First-principles data

compound  space group  experiment  method  remark  calculated electronic band gap [eV]
RbZn4GaAs4  I-4m2, #119  -  HSE06  -  0.48
RbPdAuCl4  P21/m, #11  -  r²SCAN  -  1.71
Cu2PtCl6  R-3, #148  -  HSE06 with spin-orbit coupling  -  1.95
Ba2SiS4  Pnma, #62  -  r²SCANh  -  4.17
CuI  C2/m, #12  CuI (F-43m): band gap 3.1 eV (approximate value)  HSE06  -  0.40
K4BeN2  R-3m  -  HSE06  -  1.31
Hg11Ga4P4Cl16  C2/m  -  r²SCAN+rVV10  -  2.28
LaCu2BS4  I-42m, #121  -  r²SCAN  -  0.70
Ba2AgO2Cl  R-3m  -  HSE06  -  4.03
CsLiCl2  P3221, #154  -  HSE06  -  6.54
KErO2  R-3m, #166  -  r²SCAN  4f levels left out  4.60
RbVCl6  F-43m, #216  -  HSE06  -  1.92
AcSI  P21/c, #14  -  HSE06  -  3.83
VFeCoBe  F-43m, #216  -  r²SCAN  -  0.22
MoP2O7  P21, #4  -  r²SCAN  -  0.25
RbBaGdH6  Cc, #9  -  r²SCAN  -  3.48
Al(OH)F2·H2O  C2/m, #12  -  r²SCAN+rVV10  -  6.45
Cs2CuPdBr5  P4/mmm, #123  -  HSE06  -  0.68
Fe3Sc2Ga3S12  P63, #173  -  r²SCAN  -  0.51
Sr2BN2Br  R-3m, #166  -  HSE06  -  3.54
Zr3Co  Cmcm, #63  -  r²SCAN  -  0.00
Li2CdHfS4  Pmn21, #31  -  r²SCAN  -  3.26
litharge-type SnO  -  band gap 0.7 eV  HSE06  -  0.56
LiBS2O8  Pc, #7  -  GW (G0W0@r²SCAN)  -  10.58